At the LC-ωPBE-D3(BJ)/SMD//B3LYP-D4 level, the aqueous cleavage of the B-O bond of B(OH)2-OPO(OH)2 (a cluster model of borophosphosilicate glass) by HF (3 further explicit waters, etchant at 1 mol/L, associative path) (remark: this method missed its lab check) shows a Gibbs energy change ΔG for forming the prereaction complex from the separated reactants at 25 °C of -3.9 kJ/mol, a G(TS1) − G(separated reactants) for B–F bond formation with H transfer at 25 °C of 25.6 kJ/mol, a ΔG(separated reactants → intermediate adduct) at 25 °C of -18.3 kJ/mol, a ΔG(isolated reactants → transition state 2) for cleavage of the B–O bond at 25 °C of 6.2 kJ/mol and a free energy of the product complex with respect to the isolated reactants at 25 °C of -12.9 kJ/mol.
According to r²SCAN+rVV10, a short-circuited SrRuO3/BaTiO3/SrRuO3 (001) capacitor with a tetragonal P4mm film and RuO2-terminated electrodes (17 cation planes thick, ending in BaO, cubic perovskite SrRuO3 strained to fit the film, abrupt single-domain model, with Ca in place of all the outermost cations at its top interface, polarized away from the top interface) (remark: not checked against measurements) has an ε_zz at the film center (relative to bulk at the same in-plane lattice) of -0.9 % and a mean bulk cation–anion polar displacement along the out-of-plane direction of 0.14 angstrom.
According to detailed balance with unit sticking on r²SCAN+rVV10//rev-vdW-DF2, cyclopentadiene (C5H6) on the mixed Co/Si termination of CoSi2(110) (remark: the same calculation in rev-vdW-DF2 missed its lab check on binding energies) has a desorption rate constant at 200 °C, log10(k/s⁻¹) of -1.0, a desorption rate constant at 300 °C, log10(k/s⁻¹) of 2.4 and a desorption rate constant at 400 °C, log10(k/s⁻¹) of 4.8.
At the vdW-DF2 level, MgCp2 adsorbed on bare Mo(110) (coverage 0.89 per nm², intact) (remark: partly dissociated, with a bond stretched by over 18%) shows a shortest interfacial Mg-Mo bond, adsorbate Mg to substrate Mo of 2.90 angstrom.
At the DD-RSH-CAM level, the Ru_i defect in m-zirconium oxide (remark: a lower state may be missing; this method missed its lab check on levels) shows a zero-phonon line for hole capture in charge state +1 of 3.59 eV, a relaxation energy for hole capture in charge state +1 of 1.82 eV, an average phonon energy for hole capture in charge state +1 of 41 meV, a classical NMP hole-capture barrier (initial charge state +1) of 0.43 eV, a peak photon energy emitted if hole capture by the +1 charge state is radiative of 1.77 eV and a PL FWHM (300 K, hole capture, initial charge +1) of 0.79 eV.
According to RPBE//r²SCAN+rVV10, the reaction Ru(tmm)(CO)3 → Ru(tmm)(CO)2* + CO (Ru(tmm)(CO)3 = tricarbonyl(trimethylenemethane)ruthenium) on disordered RuO2 on Ru(0001) with an OH density of 3.8 nm⁻² (ruthenium native-oxide model) (1.57 nm² cell) (remark: not checked against measurements; its electronic state is in doubt; one patch of a glass that a learned potential made; other bonds change too) has an E(separated products) − E(separated reactants) of 1.40 eV.
At the ωB97M-V//ωB97X-D3(BJ) level, the gas-phase dissociation GaCl3(PH3)⁺ (in loosely held pieces) → GaCl2(PH3)⁺ + Cl (remark: not checked against measurements; DFT may falsely share the charge between the ion's pieces) shows a dissociation energy D_0 of 1.28 eV.
According to RPBE//r²SCAN+rVV10, the etch step PF3(g) → F (on 2 Hf) + PF2 (on 1 Hf and 1 O) (PF3 breaking its P-F bond) on clean (001) facet of m-HfO2 (1.06 nm² cell) (remark: not checked against measurements; the surface is metastable, as it has a lower form) has a ΔE‡ relative to the adsorbed state of 0.15 eV, an energy of the TS referenced to the separated reactants of 0.30 eV, an E_a,rev of 2.19 eV and an E_a,overall (largest rise from any state to a later one) of 0.30 eV.
According to CCSD(T)//ωB97X-D3(BJ), dissociative electron ionisation of an isolated XeF3 molecule into XeF2⁺, atomic fluorine and 2 outgoing electrons (remark: not checked against measurements) has a thermochemical reaction threshold ΔE(0 K) of 12.39 eV.
At the transition-state theory on ωB97M-V//r²SCAN+rVV10 level, the reaction Ru(tmm)(CO)3 → Ru(tmm)(CO)2* + CO (Ru(tmm)(CO)3 = tricarbonyl(trimethylenemethane)ruthenium) at a full inhibitor layer of methanesulfonic acid (bound by MeSO3H + OH* → CH3SO3* + H2O; 0.7 per nm²) on methylated amorphous SiO2 (a model of SiOCH), with 2.8 Si-CH3 and 1.4 OH per nm² (1.45 nm² cell, gas at 10 Pa) (remark: not checked against measurements; one patch of a glass that a learned potential made; the slab may have a lower form; with estimated vibrations) shows a lg(r_net / s⁻¹) per site, competing pathways excluded, T = 150 °C of -13.9, a lg(r_net / s⁻¹) per site, competing pathways excluded, T = 250 °C of -11.3 and a lg(r_net / s⁻¹) per site, competing pathways excluded, T = 350 °C of -9.6.
At the r²SCAN-D4//ωB97X-D3(BJ) level, the gas-phase dissociation ReMe4 → ReMe3 + CH3 (remark: not checked against measurements) shows a bond dissociation energy at 0 K of 2.57 eV.
According to LAK on r²SCAN geometries, an In atom (bonded to 5 O; 2.65 Å from the defect) at interstitial H (charge -1; as a hydroxyl; nearest metals In at 2.6 Å, In at 2.7 Å, In at 3.0 Å, In at 3.0 Å and In at 3.1 Å) in amorphous In-Ga-Zn oxide (In:Ga:Zn = 3:1:2) (remark: such values missed their lab check, which had only other elements; a learned potential made the glass; the structure isn't a minimum in HSE06; it may ionize in a larger cell; metals trap two of the electrons, and in HSE06 such forms are almost never as stable as charge +1; includes a lasting rearrangement of the glass) has a ¹¹⁵In nuclear quadrupole coupling constant (C_Q) of 195 MHz.
At the r²SCAN+rVV10 on rescaled r²SCAN geometries level, one H atom captured by the Al monovacancy in TiAlN2 [I41/amd, #141] (H next to 1 N, one Ti atom moved from its own site to a site of Al, including the vacancy's formation, H taken from H2 gas, removed Al referred to the pure element) (remark: not checked against measurements) shows a heat of solution without zero-point correction of 1.44 eV and an E_sol incl. r2SCAN ZPE of 1.61 eV.
At the DFT-r2SCAN level, an O atom (bonded to 2 Ga and 1 Zn; 3.14 Å from the defect) at interstitial H (charge +1; as a hydroxyl; nearest metals Zn at 2.5 Å, Ga at 2.5 Å, Zn at 2.5 Å, Ga at 2.7 Å and Zn at 3.0 Å) in low-density non-crystalline InGaZnO4 (mass density 5.53 g/cm³) (remark: not checked against measurements; a learned potential made the glass; without the cell's charged background, about 0.2 eV higher per unit of positive charge; with the core hole its sign may differ) shows an initial-state O 1s core-level binding energy shift relative to the O average in the defect-free film of 0.53 eV and a defect-induced initial-state shift in the O 1s binding energy of the same atom of 0.19 eV.
At the transition-state theory on RPBE//r²SCAN+rVV10 level, the reaction O-H* + WF6 → O-WF5* + HF (first ligand exchange) on hydroxylated (0001) surface of wurtzite-type ZnO, bearing 5.6 bridging OH groups per square nanometre (1.08 nm² cell) (remark: r2SCAN+rVV10 missed its lab check on barriers; a higher saddle may lie on the way; a more strongly bound state lies off this path; other bonds change too; the polar slab has an unscreened field) shows a log10 of the rate coefficient in s⁻¹ for crossing the barrier out of the adsorbed state at 100 °C of -10.3, a log10 of the rate coefficient in s⁻¹ for crossing the barrier out of the adsorbed state at 200 °C of -5.7, a log10 of the rate coefficient in s⁻¹ for crossing the barrier out of the adsorbed state at 300 °C of -2.6 and a log10 of the rate coefficient in s⁻¹ for crossing the barrier out of the adsorbed state at 400 °C of -0.5.
At the r²SCAN ΔSCF on HSE06 geometries level, a Ga atom (bonded to 3 N at 1.98 to 2.11 Å and 1 Ga at 2.68 Å; 1.8 Å from the defect's centre; 5.9 Å into the Al0.25Ga0.75N from the interface at the Ga face (0001) of Al0.25Ga0.75N) at an N vacancy (charge -1; 6.1 Å into the Al0.25Ga0.75N from the interface at the N face (000-1) of Al0.25Ga0.75N) in a stack of Al0.25Ga0.75N(0001) with an overlayer of Al2O3 (remark: atoms' shifts narrowly missed their lab check; one small model of the interface; the glass has partly ordered) shows a Ga 2p binding energy shift with respect to the same atom without the defect of -0.91 eV.
At the r²SCAN with a full core hole level, an O atom (neighbours Ga at 1.83 Å (which has 4 O), Ga at 1.87 Å (5 O), Ga at 1.96 Å (5 O)) in amorphous 1:3:2 indium-gallium-zinc oxide (defect-free, quenched sample 1, 1 eV broadening, energy scale calibrated to ZnO's measured peak) (remark: not checked against measurements; a learned potential made the glass) shows a σ_peak (O K-edge absorption, 1st of 2 peaks) of 1.20 Mb and an O K-edge XAS intensity at the top of peak 2 of 2 (as a cross section) of 0.89 Mb.
According to PW6B95-D3(BJ)//ωB97X-D3(BJ), the post-reaction complex for the gas-phase ligand metathesis AlH(CH3)2 + Si2H6 → AlH2(CH3) + CH3SiH2SiH3 (singlet) (remark: not checked against measurements) has a H − H(separated reactants) at 298 K of -28.1 kJ/mol.
According to r²SCAN+rVV10 on rescaled r²SCAN geometries, Br bound to a monovacancy in iridium [Fm-3m, #225] (remark: not checked against measurements; the small cell strains the interstitial, raising its energy) has a common logarithm of the vacancy content per matrix atom that puts half of the Br in Br–vacancy complexes at 100 °C of -112.0, a common logarithm of the vacancy content per matrix atom that puts half of the Br in Br–vacancy complexes at 400 °C of -63.0 and a common logarithm of the vacancy content per matrix atom that puts half of the Br in Br–vacancy complexes at 800 °C of -40.3.
According to r²SCAN+rVV10 on rescaled rev-vdW-DF2 geometries, Ni/Si-terminated NiSi(010) with one Si atom 3.3 Å below the surface replaced by C (axes b < a < c) (remark: the same calculation in rev-vdW-DF2 missed its lab check on pure metals) has a substitution energy E_subst with CH4 gas minus 2 H2 as the C source and solid Si as the Si sink of 4.42 eV and an energy of the impurity at this site relative to the same kind of site 5.0 Å deep (negative means more stable here) of 0.03 eV.
At the r²SCAN+rVV10 level, the Wulff shape of non-polar orthorhombic (Pbcn) Hf0.5Zr0.5O2 (with water at a chemical potential of -1.0 eV from a free molecule's energy at 0 K, built from the faces (001), (010), (011), (100), (101), (110), (111)) (remark: not checked against measurements) shows an area share of the (101) faces of 0.0 %.
According to ωB97M(2)//ωB97M-V, the gas-phase reaction W(OtBu)5 → W(OH)(OtBu)4 + Me2C=CH2 (remark: not checked against measurements; the functionals disagree widely) has a ΔH‡_298K for a single step of 168.1 kJ/mol.
According to LAK ΔSCF on r²SCAN geometries, an In atom (with a share of the trapped electrons; neighbours O at 2.15, 2.17, 2.19 and 2.30 Å; nearest metal In at 2.91 Å; 2.95 Å from the defect) at interstitial H (charge -1; as a hydroxyl; nearest metals Zn at 2.5 Å, Ga at 2.5 Å, In at 2.8 Å, Zn at 2.8 Å and In at 3.0 Å) in amorphous In-Ga-Zn oxide (In:Ga:Zn = 2:2:1) (remark: not checked against measurements; a learned potential made the glass; metals trap two of the electrons, and in HSE06 such forms are almost never as stable as charge +1; without the cell's charged background, about 0.2 eV higher per unit of positive charge) has an In 3d chemical shift in binding energy, referenced to the average of all In sites in the defect-free film of -0.21 eV.
At the DD-r²SCAN level, a nearest-neighbor P_Si–H_i pair in 4H-carborundum (on the hexagonal site of Si, net spin 1 μB at charge +1 and 0 μB at charge 0, in a metastable form at charge +1) (remark: one charge is never the lowest (negative U); such values missed their lab check) shows a luminescence band width at 0 K for capture of an electron by the defect with charge +1 of 0.49 eV.
According to binary-encounter-Bethe (BEB) theory on Hartree-Fock orbitals with an ωB97M-V threshold, gaseous VO(NH2)3 (name: triamidooxovanadium) (remark: not checked against measurements; Hartree-Fock's electronic state may differ from DFT's) has a 70 eV total electron ionisation (EI) cross-section of 11.9 Å², a 100 eV total electron ionisation (EI) cross-section of 12.0 Å², a 200 eV total electron ionisation (EI) cross-section of 10.0 Å², a 500 eV total electron ionisation (EI) cross-section of 6.15 Å² and a 1000 eV total electron ionisation (EI) cross-section of 3.80 Å².
At the r²SCAN-D4//ωB97X-D3(BJ) level, dissociative electron attachment to gas-phase MnO2F yielding F⁻ and MnO2 (remark: not checked against measurements; a ground state's spin is unsure) shows a thermochemical reaction threshold ΔE(0 K) of 1.39 eV.
At the DFT-r2SCAN level, a nearest-neighbor C_Si–Cl_i pair in diamond cubic elemental silicon (charge +1, C1 symmetry, local vibrational mode: the 2nd highest of 3, mainly a stretch of Si-C) shows a harmonic frequency of 590 cm^-1, a vibrational wavenumber in the harmonic approximation using a cell with 64 sites and a single k point of 603 cm^-1, a harmonic frequency with ¹³C substituted for ¹²C at the defect C atom of 572 cm^-1 and a harmonic frequency with one ²⁸Si atom 2.01 Å from the defect's C replaced by ³⁰Si of 588 cm^-1.
According to RPBE on r²SCAN+rVV10 geometries, a single Au adatom on suspended graphene with one C vacancy, biaxially stretched by 6% (remark: not checked against measurements; leaving the opening costs more) has a ΔE‡ for passage through the sheet, relative to the landing site of 0.85 eV.
At the r²SCAN+rVV10//rev-vdW-DF2 level, solid Cu(C7H10F6NO2)2 (C7H10F6NO2 has SMILES COCCNCC([O-])(C(F)(F)F)C(F)(F)F) (molecular crystal, space group P-1, 3 formula units per primitive cell) (remark: the same calculation in rev-vdW-DF2 missed its lab check on differences between like compounds) shows a vibrationless sublimation energy Δ_subE at 0 K of 178.9 kJ/mol and a molar enthalpy of sublimation at T = 298 K of 173.5 kJ/mol.
At the DFT-r2SCAN level, an O vacancy with added N near the interface of amorphous HfO2 on amorphous InGaZn4O7 (2.7 Å into the amorphous InGaZn4O7 from interface 1) (remark: one site in one model; a metastable level in HSE06; the glass itself may hold the carrier; the same calculation in HSE06 missed its lab check) shows a trap energy E_T − E_V for the +1/0 transition, with respect to the a-InGaZn4O7 valence band of 0.47 eV.
According to scalar-relativistic ωB97M-V, a free pair of neutral yttrium and xenon atoms (lowest electronic state found, relative to the separate atoms) (remark: not checked against measurements) has a pair potential V(r) at r = 0.35 Å of 8243.2 eV, a pair potential V(r) at r = 0.4 Å of 5652.3 eV, a pair potential V(r) at r = 0.45 Å of 4047.1 eV, a pair potential V(r) at r = 0.5 Å of 3010.7 eV, a pair potential V(r) at r = 0.6 Å of 1751.4 eV and a pair potential V(r) at r = 0.7 Å of 1035.7 eV.
According to DFT-r2SCAN, the CsCl-type IrAl(110)/7.9 C atoms per nm²/CsCl-type IrAl(110) junction (listed from the bottom up, close-packed rows parallel) (remark: an idealized interface; a lower structure may exist) has a mean Bader charge of the interlayer's C atoms of -0.69 e, a d_min(C-Al) of 1.98 angstrom and a d_min(C-Ir) of 2.04 angstrom.